1. 180° domain wall on (010) in polar orthorhombic (Pca21) ZrO2, with the tetragonal pattern reversed and the polar layers in register, which is locally Pbca, strained across the polar axis by -1.5% along a and 0% along b: HSE06 on r²SCAN+rVV10 geometries (remark: not checked against measurements) wall energy -16.7 mJ/m², barrier for the whole wall to move one step (with oxygen staying in its cation tetrahedron) 393.9 mJ/m²